Within r²SCAN shifted to the HSE06 gap, RaLaMgRuO6 in I-4 is found to have a refractive index at 589 nm (across c) of 2.48 and a refractive index at 589 nm (along c) of 2.46.
Within r2SCAN, triclinic Ca3C3Se in P1, triclinic is found to have an energy above hull of 104 meV/atom, a cohesive energy of 5.28 eV/atom and a density of 3.07 g/cm³.
Within r2SCAN, tetragonal Mg4TiPt5 in P4/mmm, tetragonal is found to have a states at the Fermi level of 0.40 per eV per atom.
Within r2SCAN, orthorhombic Sr5In in Cmmm, orthorhombic is found to have a volume of 45.3 Å³/atom.